Calculated properties

r²SCAN run on PdAu5Zn4 (space group P4/mmm) finished: worst-axis resistivity scaling figure of merit ρ_0 × λ = 11.3 ×10⁻¹⁶ Ω m²
r²SCAN run on Al6FeSi2 (space group P-62m) finished: worst-axis resistivity scaling figure of merit ρ_0 × λ = 35.0 ×10⁻¹⁶ Ω m²
r²SCAN run on ZnHfSi (space group Pnma) finished: worst-axis resistivity scaling figure of merit ρ_0 × λ = 45.2 ×10⁻¹⁶ Ω m²
r²SCAN run on BiPt2Y2 (space group P4/mbm) finished: worst-axis resistivity scaling figure of merit ρ_0 × λ = 22.8 ×10⁻¹⁶ Ω m²
r²SCAN run on SnZr2N (space group R-3m) finished: worst-axis resistivity scaling figure of merit ρ_0 × λ = 18.8 ×10⁻¹⁶ Ω m²
r²SCAN run on AuRhFe2 (space group I4/mmm) finished: worst-axis resistivity scaling figure of merit ρ_0 × λ = 12.0 ×10⁻¹⁶ Ω m², spin polarization of the current = 51 %
r2SCAN+rVV10 run on Ca2S (space group R-3m) finished: worst-axis resistivity scaling figure of merit ρ_0 × λ = 161 ×10⁻¹⁶ Ω m²
r²SCAN run on Zn3Au2Y3 (space group Cmcm) finished: worst-axis resistivity scaling figure of merit ρ_0 × λ = 25.6 ×10⁻¹⁶ Ω m²